DFT results

Compound & Symmetry & System & Functional & E$_f$ [eV] \\
\hline
CaAuBi & Cmc21 & neutral Au vacancy, 24-atom cell, from the pure elements & PBEsol & 0.46 \\